[DFT (PBEsol)] Pt_6 supported on the 0.5 ML (2×1) phase of O chemisorbed in the threefold hollows of W(110), before reaction with the surface (remark: the same calculation in r2SCAN+rVV10 missed its lab check; a larger cell may hold a lower, longer shape; rests on an intact structure that is metastable against reacting with the surface; the flat form isn't level): relative energy of the upright or heaped isomer with respect to the flat-lying isomer = -0.04 eV
[HSE06+D3(BJ)//r²SCAN+rVV10] Al_6 cluster on α-cristobalite SiO₂(101) (2.4 OSiMe3/nm², 2.4 OH/nm²), before reaction with the surface (remark: the same calculation in r2SCAN+rVV10 missed its lab check; may include a change of the surface itself; an atom lies within the surface; rests on an intact structure that is metastable against reacting with the surface; the flat form isn't level): relative energy of the upright or heaped isomer with respect to the flat-lying isomer = -1.05 eV
[RPBE] Ta_6 cluster adsorbed on Pt(111), before reaction with the surface (remark: the same calculation in r2SCAN+rVV10 missed its lab check; a larger cell may hold a lower, longer shape; rests on an intact structure that is metastable against reacting with the surface): relative energy of the upright or heaped isomer with respect to the flat-lying isomer = 0.29 eV
[r²SCAN+rVV10] 3-atom Bi cluster on the clean buckled-dimer Si(100)-p(2×2) surface, before reaction with the surface (remark: this method missed its lab check): relative energy of the upright or heaped isomer with respect to the flat-lying isomer = 1.15 eV
[DFT (PBEsol)] cluster of 5 Re atoms on the clean β-Si₃N₄(0001) surface, before reaction with the surface (remark: the same calculation in r2SCAN+rVV10 missed its lab check; the surface is metastable, as it has a lower form; the flat form isn't level): relative energy of the upright or heaped isomer with respect to the flat-lying isomer = 0.12 eV
[rev-vdW-DF2] adsorbed bismuth cluster of 2 atoms on clean InP(110), before reaction with the surface (remark: the same calculation in r2SCAN+rVV10 missed its lab check): relative energy of the upright or heaped isomer with respect to the flat-lying isomer = 0.99 eV
[RPBE] adsorbed palladium cluster of 5 atoms on clean TiC(100), before reaction with the surface (remark: the same calculation in r2SCAN+rVV10 missed its lab check): relative energy of the upright or heaped isomer with respect to the flat-lying isomer = 0.08 eV
[DFT (PBEsol)] Ag_3 supported on the 0.5 ML (2×1) phase of O chemisorbed in the threefold hollows of Mo(110), before reaction with the surface (remark: the same calculation in r2SCAN+rVV10 missed its lab check): relative energy of the upright or heaped isomer with respect to the flat-lying isomer = 0.66 eV
[RPBE] Sn_2 on θ-TaN(0001) terminated by 1 ML NH at the next N sites, before reaction with the surface (remark: the same calculation in r2SCAN+rVV10 missed its lab check; an idealized termination): relative energy of the upright or heaped isomer with respect to the flat-lying isomer = 0.05 eV
[HSE06+D3(BJ)//r²SCAN+rVV10] Sn_4 cluster on H-terminated 4H-SiC(0001) (one H per top-layer Si atom), before reaction with the surface (remark: the same calculation in r2SCAN+rVV10 missed its lab check): relative energy of the upright or heaped isomer with respect to the flat-lying isomer = 0.42 eV
[RPBE] adsorbed iron cluster of 2 atoms on clean RuO₂(110), before reaction with the surface (remark: the same calculation in r2SCAN+rVV10 missed its lab check; the slab's magnetism may be an artefact): relative energy of the upright or heaped isomer with respect to the flat-lying isomer = 1.63 eV
[r²SCAN+rVV10] adsorbed Fe3 cluster on otherwise adsorbate-free wurtzite ZnO(101̄0), before reaction with the surface (remark: this method missed its lab check; rests on an intact structure that is metastable against reacting with the surface): relative energy of the upright or heaped isomer with respect to the flat-lying isomer = 0.85 eV
[r²SCAN+rVV10] 3-atom Sb cluster supported on H-covered Ru(0001) (one full layer of H, all in fcc hollows), before reaction with the surface (remark: this method missed its lab check): relative energy of the upright or heaped isomer with respect to the flat-lying isomer = 1.98 eV
[rev-vdW-DF2] 3-atom Nb cluster on the clean buckled-dimer Ge(100)-p(2×2) surface, before reaction with the surface (remark: the same calculation in r2SCAN+rVV10 missed its lab check; may include a change of the surface itself; an atom lies within the surface; the flat form isn't level): relative energy of the upright or heaped isomer with respect to the flat-lying isomer = 0.00 eV
[DFT (PBEsol)] Ir3 cluster adsorbed on the clean (1̄11) surface of monoclinic ZrO₂, before reaction with the surface (remark: the same calculation in r2SCAN+rVV10 missed its lab check; rests on an intact structure that is metastable against reacting with the surface): relative energy of the upright or heaped isomer with respect to the flat-lying isomer = -0.81 eV
[r²SCAN+rVV10] Re_6 cluster on clean Si-Co-Si-trilayer-terminated CoSi₂(111), before reaction with the surface (remark: this method missed its lab check; a much lower form counts as reacted only by a slightly stretched bond; rests on an intact structure that is metastable against reacting with the surface; the flat form isn't level): relative energy of the upright or heaped isomer with respect to the flat-lying isomer = 0.63 eV
[HSE06+D3(BJ)//r²SCAN+rVV10] Pt_6 cluster supported on a MoSe₂ monolayer, before reaction with the surface (remark: the same calculation in r2SCAN+rVV10 missed its lab check; the program warned about an electronic state): relative energy of the upright or heaped isomer with respect to the flat-lying isomer = -1.08 eV
[RPBE] Mg_4 on NH-terminated TiN(111), NH filling every site of the next N layer, before reaction with the surface (remark: the same calculation in r2SCAN+rVV10 missed its lab check; an idealized termination): relative energy of the upright or heaped isomer with respect to the flat-lying isomer = 0.11 eV
[RPBE] a 3-atom Pd cluster on bare ZrN(100), unreacted with the surface (remark: the same calculation in r2SCAN+rVV10 missed its lab check; the program warned about an electronic state; the flat form isn't level): relative energy of the upright or heaped isomer with respect to the flat-lying isomer = 0.02 eV
[r²SCAN+rVV10] supported Re_3 cluster on 1L PtSe₂ (1T polytype), before reaction with the surface (remark: this method missed its lab check; rests on an intact structure that is metastable against reacting with the surface; the flat form isn't level): relative energy of the upright or heaped isomer with respect to the flat-lying isomer = -0.55 eV
[DFT (PBEsol)] a 3-atom Nb cluster on monolayer MoTe2, unreacted with the surface (remark: the same calculation in r2SCAN+rVV10 missed its lab check; the heaped form may be barely stable, or a saddle): relative energy of the upright or heaped isomer with respect to the flat-lying isomer = 1.07 eV
[rev-vdW-DF2] supported Fe_2 cluster on 1L HfS₂ (1T polytype), before reaction with the surface (remark: the same calculation in r2SCAN+rVV10 missed its lab check; rests on an intact structure that is metastable against reacting with the surface): relative energy of the upright or heaped isomer with respect to the flat-lying isomer = 1.15 eV